Crystal; Space group; Case; Theory; Remark; Result; lab value
CsAcS2; R-3m; Cl incorporated on the S sublattice, sublattice concentration 1/14; r²SCAN; doubtful; substitution energy 0.48 eV; -
BaCrO4; I41/amd; -; r²SCAN; doubtful; hole mass (harmonic mean over directions) 5.742 m_e; -
cubic CaSiO3 perovskite; Pm-3m; H incorporated on the O sublattice, sublattice concentration 1/24; HSE; -; "lattice constant a 3.583 Å; mean distance from the doped site to its 2 nearest neighbours 1.839 Å; change in volume per atom 1.329 %"; -
Sr2PdAl; R3m; -; HSE; -; calculated band gap 0.00 eV; -
ScS; P63/mmc; (11-20) surface, 7.2 Å film; GGA-PBEsol; -; surface energy 1.25 J/m²; -
Ga2SiO5; Cmcm; Ni incorporated on the Ga sublattice, with 25% nickel; r²SCAN; -; "net spin moment of the cell 1 μB; largest spin moment on one atom 0.850 μB"; -
MgScCu2; Fm-3m; -; r2SCAN+D3(BJ); -; volume 15.6 Å³ per atom; -
Au5CuSn6; P-31m; (11-20) surface, 11.2 Å film; optB88-vdW; -; density of states within about 0.2 eV of the Fermi level 0.451 states/eV per atom; -
CaZn2Al2; I4/mmm; (100) surface, 8.2 Å film; HSE; doubtful; density of states within about 0.2 eV of the Fermi level 0.373 states/eV per atom; -
CoNi4Cu5(100) surface; C2/m; thickness t = 18.6 Å; r²SCAN; -; "mean distance to the nearest neighbour 2.434 Å; distance between the film's outermost nuclei 17.29 Å; shortest distance between two atoms 2.323 Å"; -
USb; Fm-3m; (110) surface, 8.6 Å film; LDA; -; net magnetic moment 1.31 μB per atom; -
Fe6Co5Ni(10-10) surface; P-3m1; thickness t = 6.9 Å; GGA-PBEsol; -; surface energy 2.80 J/m²; -
CuAl2AsSe2(100) surface; I-4m2; thickness t = 7.9 Å; vdW-DF2; -; electron affinity 4.53 eV; -
Pd5Ag; C2/m; -; HSE; -; density of states within about 0.4 eV of the Fermi level 0.947 states/eV per atom; -
HfTa3C4; Cmmm; neutral Ta-on-Hf antisite, cell size N_atoms = 32; GGA-PBEsol; -; density of states within about 0.4 eV of the Fermi level 0.299 states/eV per atom; -
PtIn5; Fmmm; Zn substituting for In (site 2 of 3), 1 in 20; GGA-PBEsol; -; substitution energy 0.22 eV; -
Hg3SSe2; Cm; In incorporated on the Hg sublattice (next to 1 S and 3 Se), sublattice concentration 1/18; r²SCAN; -; calculated gap between filled and empty levels 0.000 eV; -
Ca4Mg(110) surface; I4/m; thickness t = 13.6 Å; HSE; -; density of states within about 0.2 eV of the Fermi level 1.060 states/eV per atom; -
Mo2S2SeTe; C2/m; free-standing 2D crystal, number of layers: 1; r2SCAN+D3(BJ); doubtful; ionization potential 5.24 eV; -
Ti3WRu2(110) surface; P4/mmm; thickness t = 8.7 Å; r2SCAN+SOC; -; density of states within about 0.2 eV of the Fermi level 0.965 states/eV per atom; -
Ti2GeN; R-3m; -; PET-OMat-S (machine-learned potential); -; "elastic constant C44 27.55 GPa; Poisson's ratio (Hill average) 0.375; longitudinal speed of sound in a polycrystal 5.920 km/s; transverse speed of sound in a polycrystal 2.645 km/s; elastic Debye temperature 376.4 K"; -
BiNbO4; P-1; Ru incorporated on the Nb sublattice (site 1 of 2), sublattice concentration 1/4; r²SCAN; -; "net spin moment of the cell 3 μB; largest spin moment on one atom 1.598 μB"; -
Mo3S4; R-3; C substituting for S (4-fold site), 1 in 16; PBE0-1/3; doubtful: the k-mesh, or the interpolation on it, may be too coarse; "calculated widest gap near the Fermi level 1.103 eV; calculated gap between filled and empty levels 1.103 eV"; undoped Mo3S4 (Mo6PbS8 type, R-3): band gap 0 eV (a metal, no gap)
Sn3S4Te2; C2/m; -; optB88-vdW; -; density of states within about 0.4 eV of the Fermi level 0.228 states/eV per atom; -